Computed values

Ca2Ni3CuGe4 in P-4m2; r²SCAN; Ni 3d orbital occupancy per atom: 8.9; barycentre of the filled part of the Ni 3d band referenced to the Fermi energy: -2.04 eV; Cu 3d orbital occupancy per atom: 9.7; barycentre of the filled part of the Cu 3d band referenced to the Fermi energy: -3.52 eV; Ge 4s orbital occupancy per atom: 1.6; barycentre of the filled part of the Ge 4s band referenced to the Fermi energy: -8.91 eV
Yb₂SnNbO₆ in C2/m; r²SCAN; Yb 5d orbital occupancy per atom: 1.1; barycentre of the filled part of the Yb 5d band referenced to the Fermi energy: -5.29 eV; Yb 4f orbital occupancy per atom: 13.4; barycentre of the filled part of the Yb 4f band referenced to the Fermi energy: -1.08 eV; Sn 5s orbital occupancy per atom: 1.6; barycentre of the filled part of the Sn 5s band referenced to the Fermi energy: -5.57 eV
Ti₅VN₃ in Cmmm; r²SCAN; Ti 3d orbital occupancy per atom: 2.8; barycentre of the filled part of the Ti 3d band referenced to the Fermi energy: -2.17 eV; V 3d orbital occupancy per atom: 3.8; barycentre of the filled part of the V 3d band referenced to the Fermi energy: -1.98 eV; N 2p orbital occupancy per atom: 4.1; barycentre of the filled part of the N 2p band referenced to the Fermi energy: -5.53 eV
K₃YPu₂S₆ in C2/m; r2SCAN+rVV10; S 3p orbital occupancy per atom: 4.8; centroid of the occupied S 3p PDOS (E_VBM = 0): -2.78 eV
YFe₄Si in Cmmm; r²SCAN; Y 4d orbital occupancy per atom: 2.3; barycentre of the filled part of the Y 4d band referenced to the Fermi energy: -2.55 eV; Fe 3d orbital occupancy per atom: 6.8; barycentre of the filled part of the Fe 3d band referenced to the Fermi energy: -2.52 eV; Si 3p orbital occupancy per atom: 3.3; barycentre of the filled part of the Si 3p band referenced to the Fermi energy: -3.80 eV
C₁₈H₁₆Cl₂N₄O₂S₂ in P1̄; r2SCAN+rVV10; C 2p orbital occupancy per atom: 2.6; centroid of the occupied C 2p PDOS (E_VBM = 0): -5.44 eV; H 1s orbital occupancy per atom: 0.6; centroid of the occupied H 1s PDOS (E_VBM = 0): -6.37 eV; O 2p orbital occupancy per atom: 4.6; centroid of the occupied O 2p PDOS (E_VBM = 0): -3.70 eV
CsSrNpBr6 in P-31c; r2SCAN+U; Cs 5p orbital occupancy per atom: 6.0; centroid of the occupied Cs 5p PDOS (E_VBM = 0): -7.72 eV; Np 6d orbital occupancy per atom: 1.7; Np 5f orbital occupancy per atom: 4.2; centroid of the occupied Np 5f PDOS (E_VBM = 0): -0.30 eV; Br 4p orbital occupancy per atom: 5.6
BaHfCl₆ in C2/c; r2SCAN+rVV10; Ba 5p orbital occupancy per atom: 6.0; centroid of the occupied Ba 5p PDOS (E_VBM = 0): -10.77 eV; Hf 5d orbital occupancy per atom: 2.4; Cl 3p orbital occupancy per atom: 5.5; centroid of the occupied Cl 3p PDOS (E_VBM = 0): -1.47 eV